First-principles data

formula, space group, functional, dNN(Au–In) [angstrom], dNN(Pt–In) [angstrom], dNN(Y–Pt) [angstrom]
hexagonal Y3Pt2AuIn3, No. 189, r2SCAN meta-GGA, 2.82, 2.87, 3.02